Computed values

Formula & Space group & System & Theory & Remark & Result \\
\hline
cubic diamond (C) & - & C interstitial, lowest formation energy configuration for each q & HSE06 & the spin is unsure & transition level above the valence band top at a hydrostatic volume change of -1.5% (+1/0) 1.100 eV; transition level above the valence band top at a hydrostatic volume change of +1.5% (+1/0) 1.081 eV; transition level above the valence band top at -2% biaxial strain in the (001) plane in the most favourable orientation (+1/0) 0.865 eV; transition level above the valence band top at +2% biaxial strain in the (001) plane in the most favourable orientation (+1/0) 0.907 eV; transition level above the valence band top at -1% strain under uniaxial stress along [110] in the most favourable orientation (+1/0) 1.020 eV; transition level above the valence band top at +1% strain under uniaxial stress along [110] in the most favourable orientation (+1/0) 1.056 eV \\
4H-SiC & P63mc & Ga on Si's site, in its lowest form at each charge & HSE06 & not checked against measurements & transition level above the valence band top at a hydrostatic volume change of -1.5% (0/-1) 0.311 eV; transition level above the valence band top at a hydrostatic volume change of +1.5% (0/-1) 0.304 eV; transition level above the valence band top at -2% biaxial strain in the (001) plane (0/-1) 0.318 eV; transition level above the valence band top at +2% biaxial strain in the (001) plane (0/-1) 0.168 eV; transition level above the valence band top at -1% strain under uniaxial stress along [100] in the most favourable orientation (0/-1) 0.303 eV; transition level above the valence band top at +1% strain under uniaxial stress along [100] in the most favourable orientation (0/-1) 0.300 eV \\
diamond-cubic Ge & - & Ti interstitial, lowest formation energy configuration for each q & HSE06 & - & transition level above the valence band top at a hydrostatic volume change of -1.5% (+2/+1) 0.144 eV; transition level above the valence band top at a hydrostatic volume change of +1.5% (+2/+1) 0.188 eV; transition level above the valence band top at -2% biaxial strain in the (001) plane in the most favourable orientation (+2/+1) 0.030 eV; transition level above the valence band top at +2% biaxial strain in the (001) plane in the most favourable orientation (+2/+1) 0.028 eV; transition level above the valence band top at -1% strain under uniaxial stress along [110] in the most favourable orientation (+2/+1) 0.091 eV; transition level above the valence band top at +1% strain under uniaxial stress along [110] in the most favourable orientation (+2/+1) 0.134 eV \\
wurtzite GaN & - & Fe interstitial, lowest formation energy configuration for each q & HSE06 & not checked against measurements & transition level above the valence band top at a hydrostatic volume change of -1.5% (+2/+1) 1.773 eV; transition level above the valence band top at a hydrostatic volume change of +1.5% (+2/+1) 1.815 eV; transition level above the valence band top at -2% biaxial strain in the (001) plane (+2/+1) 1.699 eV; transition level above the valence band top at +2% biaxial strain in the (001) plane (+2/+1) 1.737 eV; transition level above the valence band top at -1% strain under uniaxial stress along [100] in the most favourable orientation (+2/+1) 1.745 eV; transition level above the valence band top at +1% strain under uniaxial stress along [100] in the most favourable orientation (+2/+1) 1.782 eV \\